At the r²SCAN level, SrNiGe [Pnma] shows a net magnetic moment μ of 0.00 μB/atom.
At the r²SCAN level, BiAl2S4 [P4/nnc] shows a net magnetic moment μ of 0.00 μB/atom.
At the r²SCAN level, LiMoRh6 [P-6m2] shows a net magnetic moment μ of 0.00 μB/atom.
At the BEEF-vdW level, LaRuP [Pnma] shows a net magnetic moment μ of 0.00 μB/atom.
At the r²SCAN level, Mg2NiH4 [Fddd] shows a net magnetic moment μ of 0.00 μB/atom.
According to HSE06, CuHgAlTe3 [C222_1] has a net magnetic moment μ of 0.00 μB/atom.
At the HSE06 level, PbMg2SnO6 [R3] shows a net magnetic moment μ of 0.00 μB/atom.
According to r²SCAN, YMo6Se8 [R-3] has a net magnetic moment μ of 0.00 μB/atom.
According to GGA-PBE, CsRu4P2 [Cmmm] has a net magnetic moment μ of 0.00 μB/atom.
According to r2SCAN+rVV10, TiSnO4 [C2/m] has a net magnetic moment μ of 0.00 μB/atom.
At the r²SCAN level, LiZnPO4 [Pnma] shows a net magnetic moment μ of 0.00 μB/atom.
At the r²SCAN level, LaPdO2F [Pnma] shows a net magnetic moment μ of 0.00 μB/atom.